Calculations on BaS2O6F2 (P-3m1) (element: O, hole: whole) with r2SCAN, with a whole hole yield a first inflection point of the O K-edge with a full core hole of 534.7 eV, a position of the first O K-edge XANES peak (full core hole) of 535.2 eV, an absorption cross-section at the first O K-edge peak with a full core hole of 1.709 Mb and a photon energy of the most intense O 1s NEXAFS resonance with a full core hole of 535.2 eV.
Calculations on Co3O4 (Fd-3m) (element: O, hole: whole) with r2SCAN, with a whole hole yield a first inflection point of the O K-edge with a full core hole of 530.5 eV, a position of the first O K-edge XANES peak (full core hole) of 531.0 eV, an absorption cross-section at the first O K-edge peak with a full core hole of 1.593 Mb and a photon energy of the most intense O 1s NEXAFS resonance with a full core hole of 531.0 eV.
With r2SCAN, with a whole hole, we obtain for Cu2(NH3)4SO4 (P-421c) (element: O, hole: whole) a first inflection point of the O K-edge with a full core hole of 535.1 eV, a position of the first O K-edge XANES peak (full core hole) of 536.4 eV, an absorption cross-section at the first O K-edge peak with a full core hole of 2.225 Mb and a photon energy of the most intense O 1s NEXAFS resonance with a full core hole of 536.4 eV.
With r2SCAN, with a whole hole, we obtain for CuAlSiO4 (R3) (element: O, hole: whole) a first inflection point of the O K-edge with a full core hole of 534.5 eV, a position of the first O K-edge XANES peak (full core hole) of 538.6 eV, an absorption cross-section at the first O K-edge peak with a full core hole of 1.287 Mb and a photon energy of the most intense O 1s NEXAFS resonance with a full core hole of 538.6 eV.
With r2SCAN, with a whole hole, we obtain for delafossite CuCoO2 (R-3m) (element: O, hole: whole) a first inflection point of the O K-edge with a full core hole of 531.0 eV, a position of the first O K-edge XANES peak (full core hole) of 531.5 eV, an absorption cross-section at the first O K-edge peak with a full core hole of 1.536 Mb and a photon energy of the most intense O 1s NEXAFS resonance with a full core hole of 531.5 eV.